First-principles data

The (001) surface of Mg5In2Sn2 (space group C2/m) (12.4 Å film) was studied in r²SCAN, where its density of states N(E) averaged over approximately EF ± 0.2 eV equals 0.372 states/eV per atom.
Within r²SCAN, the (100) surface of MnFe3 (space group I4/mmm) (6.9 Å film) is found to have a density of states N(E) averaged over approximately EF ± 0.2 eV of 0.855 states/eV per atom, a spin polarization near the Fermi level of -53.10 % and a largest atomic spin magnetic moment of 3.812 Bohr magnetons.
Within r²SCAN, CrB-type YSi (space group Cmcm) is found to have a density of states N(E) averaged over approximately EF ± 0.2 eV of 0.479 states/eV per atom and a mean Fermi velocity ⟨vF⟩ of 4.640 10⁵ m/s.
Within r2SCAN+rVV10, a (100)-oriented surface of Co₂ZrGe₂ (space group I4/mmm) (3.8 Å thick film) is found to have a density of states N(E) averaged over approximately EF ± 0.2 eV of 0.782 states/eV per atom.
A (100)-oriented surface of Pd₄AuSn (space group C2/m) (4.2 Å thick film) was studied in rev-vdW-DF2, where its density of states N(E) averaged over approximately EF ± 0.2 eV equals 0.804 states/eV per atom.
Within HSE, a (110)-oriented surface of Ta₅W₄Ru (space group P4/mmm) (9.0 Å thick film) is found to have a density of states N(E) averaged over approximately EF ± 0.2 eV of 0.630 states/eV per atom.
A (010)-oriented surface of NbPtGe (space group Pnma) (9.8 Å thick film) was studied in HSE, where its density of states N(E) averaged over approximately EF ± 0.2 eV equals 0.488 states/eV per atom.
Within HSE, a (001)-oriented surface of Nb₂W₂Mo₃ (space group C2/m) (14.1 Å thick film) is found to have a density of states N(E) averaged over approximately EF ± 0.2 eV of 0.556 states/eV per atom.
A (11-20)-oriented surface of CaMgAu₂ (space group R-3m) (9.3 Å thick film) was studied in LDA, where its density of states N(E) averaged over approximately EF ± 0.2 eV equals 0.431 states/eV per atom.
A (001)-oriented surface of RuRh₂ (space group I4/mmm) (11.3 Å thick film) was studied in LDA, where its density of states N(E) averaged over approximately EF ± 0.2 eV equals 1.155 states/eV per atom.
Within HSE, La₂AgSn₂ (space group P4/mbm) is found to have a density of states N(E) averaged over approximately EF ± 0.2 eV of 0.500 states/eV per atom.
A (110)-oriented surface of TiAu₂Cu (space group P4/mmm) (4.2 Å thick film) was studied in r²SCAN, where its density of states N(E) averaged over approximately EF ± 0.2 eV equals 0.598 states/eV per atom and its spin polarization near the Fermi level equals 30.87 %.
A (101)-oriented surface of SrRuPF (space group P4/nmm) (14.5 Å thick film) was studied in SG4, where its density of states N(E) averaged over approximately EF ± 0.2 eV equals 0.287 states/eV per atom.
A (110)-oriented surface of MoMn₂Al (space group P4/mmm) (4.2 Å thick film) was studied in vdW-DF-C09 (remark: doubtful), where its density of states N(E) averaged over approximately EF ± 0.2 eV equals 0.664 states/eV per atom, its spin polarization near the Fermi level equals -16.28 % and its largest atomic spin magnetic moment equals 1.874 Bohr magnetons.
The (110) surface of Y5PtTe4 (space group I4/mmm) (6.0 Å film) was studied in HSE, where its density of states N(E) averaged over approximately EF ± 0.2 eV equals 0.692 states/eV per atom.
Within r2SCAN+SOC, a (110)-oriented surface of LaYAgZn (space group P4mm) (5.1 Å thick film) is found to have a density of states N(E) averaged over approximately EF ± 0.2 eV of 1.227 states/eV per atom.
A (101) slab of Co₃Ni₂Al₅ (slab thickness ca. 11 Å, Miller indices {510} in the underlying cubic lattice, Cu substitution at the outermost Al positions) was studied in r²SCAN, where its density of states N(E) averaged over approximately EF ± 0.2 eV equals 0.406 states/eV per atom, its spin polarization near the Fermi level equals -6.64 % and its largest atomic spin magnetic moment equals 1.748 Bohr magnetons.
Within r2SCAN+D3(BJ)+SOC, a (010)-oriented surface of La₅RuSn₂ (space group Pbam) (18.7 Å thick film) is found to have a density of states N(E) averaged over approximately EF ± 0.2 eV of 0.898 states/eV per atom.
Within optB88-vdW, a (10-10)-oriented surface of SrAu₂AgZn₂ (space group P-3m1) (11.6 Å thick film) (remark: doubtful) is found to have a density of states N(E) averaged over approximately EF ± 0.2 eV of 0.416 states/eV per atom.
MgNb₂Rh₃ (space group P4/mmm) was studied in BEEF-vdW, where its density of states N(E) averaged over approximately EF ± 0.2 eV equals 0.891 states/eV per atom.
A (001) slab of TiNiAl₂ (≈12-Å-thick layer with the outermost Al substituted by Cu, indices in the ordered crystal's lattice basis) was studied in GGA-PBEsol, where its density of states N(E) averaged over approximately EF ± 0.2 eV equals 0.634 states/eV per atom.
Within GGA-PBEsol, a (10-10)-oriented surface of Pd₆Ge₂S (space group P-62m) (17.9 Å thick film) is found to have a density of states N(E) averaged over approximately EF ± 0.2 eV of 0.392 states/eV per atom.
A (110)-oriented surface of Ag₂CuAl (space group P4mm) (8.5 Å thick film) was studied in vdW-DF3-opt2 (remark: doubtful), where its density of states N(E) averaged over approximately EF ± 0.2 eV equals 0.366 states/eV per atom.
Within optPBE-vdW, the (111) surface of Zr6In2N (space group Fm-3m) (5.1 Å film) (remark: doubtful) is found to have a density of states N(E) averaged over approximately EF ± 0.2 eV of 1.441 states/eV per atom.
Within r2SCAN+rVV10, a (110)-oriented surface of LiMgPdSn (space group F-43m) (9.1 Å thick film) is found to have a density of states N(E) averaged over approximately EF ± 0.2 eV of 0.317 states/eV per atom.
Within optB88-vdW, the (100) surface of AuCu2Zn (space group I-4m2) (7.5 Å film) is found to have a density of states N(E) averaged over approximately EF ± 0.2 eV of 0.297 states/eV per atom.
Mg₂ScPd₂ (space group P-3m1) was studied in rev-vdW-DF2, where its density of states N(E) averaged over approximately EF ± 0.2 eV equals 0.550 states/eV per atom.
A (11-20)-oriented surface of Ti₂InS (space group R3m) (10.0 Å thick film) was studied in r²SCAN, where its density of states N(E) averaged over approximately EF ± 0.2 eV equals 0.684 states/eV per atom.
Within GGA-PBEsol, a (110)-oriented surface of GaGe₂Bi (space group I-42d) (4.2 Å thick film) is found to have a density of states N(E) averaged over approximately EF ± 0.2 eV of 0.309 states/eV per atom.
Within r²SCAN, the (110) surface of VCo3Ga2 (space group P4/mmm) (5.7 Å film) (remark: doubtful) is found to have a density of states N(E) averaged over approximately EF ± 0.2 eV of 0.417 states/eV per atom, a spin polarization near the Fermi level of 17.91 % and a largest atomic spin magnetic moment of 1.750 Bohr magnetons.
Within HSEsol, a (100)-oriented surface of Ti₂In₃ (space group P4/m) (10.1 Å thick film) is found to have a density of states N(E) averaged over approximately EF ± 0.2 eV of 0.522 states/eV per atom.
A (110)-oriented surface of YRuRhSn (space group F-43m) (6.9 Å thick film) was studied in r²SCAN, where its density of states N(E) averaged over approximately EF ± 0.2 eV equals 0.571 states/eV per atom.